Formula	System	Method	Remark	Result
fluorinated ZnO(10-10) surface of wurtzite, 11.9 F per nm²	surface O atom (bonded to 3 Zn; 2.7 Å below the adsorbate-free surface's top heavy atom) beside intact adsorbed hexafluoroacetylacetone (enol), θ = 0.75 nm⁻²	r2SCAN ΔSCF on r2SCAN+rVV10 geometries	its lab check passed, but had no case like this; the surface is metastable, as it has a lower form; at best metastable, as a reacted form is lower; a bond of the surface opens	O 1s binding energy (referenced to the vacuum level of the adsorbate-free surface, calibrated to one measured line) 536.55 eV; O 1s BE shift from the substrate signal -0.62 eV; O 1s CLS in the initial-state approximation, relative to the substrate peak -0.86 eV; final-state contribution to the O 1s core-level shift relative to the substrate peak 0.24 eV
amorphous Ta2O5 surface at a coverage of 4.7 OH per nm²	O atom (in C2H3O2; bonded to C; accepting an H bond from O) of reacted acetic acid (split into C2H3O2 (on Ta) and H (on O)), θ = 0.79 nm⁻²	PBEsol ΔSCF on r2SCAN+rVV10 geometries	its lab check passed, but had no case like this; one small patch, and a learned potential made the glass; the surface is metastable, as it has a lower form; other products may be lower	O 1s binding energy (referenced to the vacuum level of the adsorbate-free surface, calibrated to one measured line) 536.32 eV; O 1s BE shift from the substrate signal 0.98 eV
Ge(100)-(2×1), with one OH and one H on each dimer, and every OH on the same side of the row	surface O atom (bonded to Ge, and to Zn of the adsorbate; level with the adsorbate-free surface's top heavy atom) beside the adsorbed product of the step O-H* + ZnEt2 → O-ZnEt* + C2H6, coverage 0.78 per nm²	r2SCAN ΔSCF on r2SCAN+rVV10 geometries	its lab check passed, but had no case like this; the product may have lower forms	O 1s binding energy (referenced to the vacuum level of the adsorbate-free surface, calibrated to one measured line) 534.28 eV
amorphous HfO2 with 6.7 OH per nm²	surface O atom (bonded to H and Hf, and to Hf of the adsorbate; accepting an H bond from O, donating an H bond to O; 2.3 Å below the adsorbate-free surface's top heavy atom) beside the adsorbed product of the step O-H* + O-Hf(C5H5)(NMe2)2* → (O)2Hf(C5H5)(NMe2)* + HNMe2 (earlier: HfCp(NMe2)3 binds at O-H and loses NMe2 as HNMe2), coverage 0.84 per nm²	r2SCAN ΔSCF on r2SCAN+rVV10 geometries	its lab check passed, but had no case like this; one small patch, and a learned potential made the glass; the product may have lower forms	O 1s binding energy (referenced to the vacuum level of the adsorbate-free surface, calibrated to one measured line) 536.01 eV; O 1s BE shift from the substrate signal 1.66 eV; O 1s CLS in the initial-state approximation, relative to the substrate peak 0.87 eV; final-state contribution to the O 1s core-level shift relative to the substrate peak 0.79 eV
(101) face of alpha-cristobalite SiO2 carrying 4.9 hydroxyls per square nanometre as single silanols	surface O atom (bonded to Si, and to W of the adsorbate; 0.1 Å above the adsorbate-free surface's top heavy atom) beside the adsorbed product of the step O-WF5* + AlMe3 → O-WMeF4* + AlMe2F (earlier: WF6 binds at O-H and loses F as HF), θ = 0.61 nm⁻²	HSE06 ΔSCF on r2SCAN+rVV10 geometries	its lab check passed, but had no case like this; the product may have lower forms	O 1s binding energy (referenced to the vacuum level of the adsorbate-free surface, calibrated to one measured line) 538.50 eV; O 1s BE shift from the substrate signal 0.55 eV
hexagonal La2O3(0001) hydroxylated to 10.0 OH groups/nm²	surface O atom (bonded to H and 3 La; donating an H bond to S; 0.7 Å below the adsorbate-free surface's top heavy atom) beside reacted H2S (split into SH (on La) and H (on O)), θ = 0.83 nm⁻²	HSE06 ΔSCF on r2SCAN+rVV10 geometries	its lab check passed, but had no case like this; one of several forms of this termination; the surface is metastable, as it has a lower form; other products may be lower; a little less sure, as it converged slowly	O 1s binding energy (referenced to the vacuum level of the adsorbate-free surface, calibrated to one measured line) 534.08 eV
fully H-covered Si(110) (one terminal H per top Si)	O atom (bonded to Ru, and to Si of the surface; one of 2 alike) of intact adsorbed RuO4, θ = 0.80 nm⁻²	r2SCAN ΔSCF on r2SCAN+rVV10 geometries	its lab check passed, but had no case like this; at best metastable, as a reacted form is lower; a bond of the surface opens; less sure, as electrons probably drifted into a level that the hole pulls down	O 1s binding energy (referenced to the vacuum level of the adsorbate-free surface, calibrated to one measured line) 535.80 eV
TiN(001)–amorphous HfO2–TiN(001) junction	O atom (bonded to 2 Hf at 2.03 to 2.17 Å and 1 Ti at 2.15 Å; bonded to the added Ti; 4.3 Å into the amorphous HfO2 from the electrode's outer plane) at Ti on Hf's site (2.1 Å into the amorphous HfO2 from the electrode's outer plane) in a stack	r2SCAN ΔSCF	atoms' shifts narrowly missed their lab check; one small model of the interface; the stack has a lower, rebuilt form; the oxide's binding energies are probably too high	O 1s BE (vs. EF, calibrated to one measured line) 531.08 eV
clean Mo(110)	O atom (bonded to C and Ti) of intact adsorbed Ti(OiPr)4, θ = 0.65 nm⁻²	r2SCAN ΔSCF on r2SCAN+rVV10 geometries	its lab check passed, but had no case like this; the hole is probably overscreened in this small cell; a charge-transfer final state, so the main line may lie higher	O 1s core-level binding energy relative to EF (calibrated against one experimental peak) 531.58 eV
ZrO2(-111) (monoclinic, hydroxylated, bridging OH at 4.5 nm⁻²)	surface O atom (bonded to 3 Zr, and to P of the adsorbate; 0.6 Å below the adsorbate-free surface's top heavy atom) beside reacted PCl3 (split into ClP (on O) and 2 × Cl (on Zr)), θ = 0.75 nm⁻²	HSE06 ΔSCF on r2SCAN+rVV10 geometries	its lab check passed, but had no case like this; other products may be lower	O 1s binding energy (referenced to the vacuum level of the adsorbate-free surface, calibrated to one measured line) 536.47 eV; O 1s BE shift from the substrate signal 1.84 eV
clean Rh(111)	O atom (in Cl3MoO; bonded to Mo) of the adsorbed product of the step MoOCl4 → MoOCl3* + Cl*, θ = 1.01 nm⁻²	r2SCAN ΔSCF on r2SCAN+rVV10 geometries	its lab check passed, but had no case like this; the product may have lower forms	O 1s core-level binding energy relative to EF (calibrated against one experimental peak) 529.83 eV
amorphous InGaZnO4 surface at a coverage of 6.9 OH per nm²	surface O atom (bonded to Ga and In, and to Al of the adsorbate; 1.2 Å below the adsorbate-free surface's top heavy atom) beside the adsorbed product of the step O-H* + O-AlEt2* → (O)2AlEt* + C2H6 (earlier: AlEt3 monomer binds at O-H and loses Et as C2H6), θ = 0.86 nm⁻²	PBEsol ΔSCF on r2SCAN+rVV10 geometries	its lab check passed, but had no case like this; one small patch, and a learned potential made the glass; the surface is metastable, as it has a lower form; the product may have lower forms	O 1s binding energy (referenced to the vacuum level of the adsorbate-free surface, calibrated to one measured line) 535.35 eV; O 1s BE shift from the substrate signal 0.71 eV
hydroxylated MgO(111), with 13.1 bridging OH per nm²	surface O atom (bonded to 2 H and 3 Mg; donating 2 H bonds to O; 0.3 Å above the adsorbate-free surface's top heavy atom) beside reacted acetylacetone (enol) (split into C5H7O2 (with no bond to the surface) and H (on O)), coverage 1.09 per nm²	r2SCAN ΔSCF on r2SCAN+rVV10 geometries	other products may be lower	O 1s binding energy (referenced to the vacuum level of the adsorbate-free surface, calibrated to one measured line) 535.76 eV; O 1s BE shift from the substrate signal 3.53 eV; O 1s CLS in the initial-state approximation, relative to the substrate peak 2.80 eV; final-state contribution to the O 1s core-level shift relative to the substrate peak 0.73 eV
clean Pt(111)	O atom (in C4O4W; bonded to C; one of 4 alike) of the adsorbed product of the step W(CO)5* → W(CO)4* + CO* (earlier: W(CO)6 dissociates at its bond to CO), θ = 0.94 nm⁻²	RPBE ΔSCF on r2SCAN+rVV10 geometries	its lab check passed, but had no case like this; the program warned about the relaxation's electronic state; the product may have lower forms	O 1s core-level binding energy relative to EF (calibrated against one experimental peak) 531.59 eV
hydroxylated α-Al2O3(0001) surface with 15.3 bridging OH groups per nm²	O atom (in a molecule with no bond to the surface; bonded to C; accepting 2 H bonds from O) of intact adsorbed 2,2,6,6-tetramethyl-3,5-heptanedione (enol), θ = 0.73 nm⁻²	PBEsol ΔSCF on r2SCAN+rVV10 geometries	its lab check passed, but had no case like this	O 1s binding energy (referenced to the vacuum level of the adsorbate-free surface, calibrated to one measured line) 536.55 eV; O 1s BE shift from the substrate signal 2.21 eV
hydroxylated anatase TiO2(001) surface (4.7 terminal OH/nm²)	surface O atom (bonded to H and Ti, and to Ti of the adsorbate; donating an H bond to O; 0.3 Å above the adsorbate-free surface's top heavy atom) beside the adsorbed product of the step O-Ti(OtBu)3* + H2O → O-Ti(OH)(OtBu)2* + tBuOH (earlier: Ti(OtBu)4 binds at O-H and loses OtBu as tBuOH), θ = 0.78 nm⁻²	r2SCAN ΔSCF on r2SCAN+rVV10 geometries	its lab check passed, but had no case like this; the real surface's full reconstruction is left out; the product may have lower forms	O 1s binding energy (referenced to the vacuum level of the adsorbate-free surface, calibrated to one measured line) 536.90 eV; O 1s BE shift from the substrate signal 1.24 eV; O 1s CLS in the initial-state approximation, relative to the substrate peak 0.12 eV; final-state contribution to the O 1s core-level shift relative to the substrate peak 1.12 eV
bare Ir(111)	O atom (bonded to C and Ti, and to Ir of the surface; one of 3 alike) of intact adsorbed Ti(OiPr)4, coverage 0.63 per nm²	r2SCAN ΔSCF on r2SCAN+rVV10 geometries	its lab check passed, but had no case like this	O 1s core-level binding energy relative to EF (calibrated against one experimental peak) 531.38 eV
Mo(110)/amorphous SiO2/Mo(110) with an excess of 1.8 O atoms nm⁻²	O atom (bonded to 2 Si at 1.65 Å with an angle of 123°; 2.9 Å from the defect's centre; 3.3 Å into the amorphous SiO2 from the electrode's outer plane) at C on O's site (1.4 Å outside the electrode's outer plane) in a stack	r2SCAN ΔSCF	atoms' shifts narrowly missed their lab check; one small model of the interface; the stack has a lower, rebuilt form; the oxide's binding energies are probably too high	O 1s BE (vs. EF, calibrated to one measured line) 531.63 eV
Ru(0001)-(1×1)-H with H in all fcc hollows	O atom (bonded to S, and to Ru of the surface) of intact adsorbed SO2, θ = 0.99 nm⁻²	RPBE ΔSCF on r2SCAN+rVV10 geometries	a bond of the surface opens	O 1s core-level binding energy relative to EF (calibrated against one experimental peak) 530.25 eV
W(110), with half a layer of O in threefold hollows (2×1)	surface O atom (bonded to 3 W, and to Hf of the adsorbate; 0.1 Å above the adsorbate-free surface's top heavy atom; one of 2 alike) beside the adsorbed product of the step Hf(NMe2)4 → Hf(NMe2)3* + NMe2*, coverage 0.88 per nm²	RPBE ΔSCF on r2SCAN+rVV10 geometries	its lab check passed, but had no case like this; the product may have lower forms	O 1s core-level binding energy relative to EF (calibrated against one experimental peak) 531.13 eV
AlN(10-10) with coadsorbed NH2 and H, one on each first-layer Al and N atom, respectively	O atom (in C2H3O2, which has no bond to the surface; bonded to C; accepting 3 H bonds from N; one of 2 alike) of reacted acetic acid (split into C2H3O2 (with no bond to the surface) and H (on N)), θ = 1.08 nm⁻²	PBEsol ΔSCF on r2SCAN+rVV10 geometries	its lab check passed, but had no case like this; other products may be lower	O 1s binding energy (referenced to the vacuum level of the adsorbate-free surface, calibrated to one measured line) 534.98 eV
Mo(110)/m-HfO2(010)/Mo(110) stack with 5.6 extra O atoms per nm²	O atom (bonded to 2 Hf at 2.02 to 2.06 Å and 1 Mg at 2.06 Å; bonded to the added Mg; 4.5 Å into the monoclinic HfO2(010) from the electrode's outer plane) at Mg on Hf's site (3.2 Å into the monoclinic HfO2(010) from the electrode's outer plane) in a stack	r2SCAN ΔSCF	atoms' shifts narrowly missed their lab check; one small model of the interface; the oxide's binding energies are probably too high	O 1s BE (vs. EF, calibrated to one measured line) 530.30 eV
hydroxylated cubic bixbyite In2O3(111) (3.4 bridging OH/nm²)	O atom (in C2H6InO3; bonded to C and O) of the adsorbed product of the step O-InMe2* + O3 → O-InMe(CH2-OOOH)* (earlier: InMe3 binds at O-H and loses Me as CH4), θ = 0.56 nm⁻²	r2SCAN ΔSCF on r2SCAN+rVV10 geometries	its lab check passed, but had no case like this; the product may have lower forms; less sure, as electrons probably drifted into a level that the hole pulls down	O 1s binding energy (referenced to the vacuum level of the adsorbate-free surface, calibrated to one measured line) 537.82 eV; O 1s BE shift from the substrate signal 3.95 eV; final-state contribution to the O 1s core-level shift relative to the substrate peak 0.74 eV
hydroxylated cubic bixbyite Y2O3(111) (3.1 bridging OH/nm²)	O atom (in C2H3O2; bonded to C, and to Y of the surface) of reacted acetic acid (split into C2H3O2 (on Y) and H (on O)), θ = 0.52 nm⁻²	PBEsol ΔSCF on r2SCAN+rVV10 geometries	its lab check passed, but had no case like this; other products may be lower	O 1s binding energy (referenced to the vacuum level of the adsorbate-free surface, calibrated to one measured line) 536.10 eV; O 1s BE shift from the substrate signal 2.95 eV